YLuTa2O8 in P2 was studied in DFT (LDA) (remark: doubtful: it includes the strain energy of another functional's geometry), where its alloy formation enthalpy from the P2/c parent compounds YTaO4 and LuTaO4 equals -0.521 meV/atom.